Calculations on TiTaCN in R3̄m, #166 with PET-OMAD-S (machine-learned potential) yield a lowest optical-branch frequency at the BZ center (negative for an imaginary mode) of 117.2 cm^-1.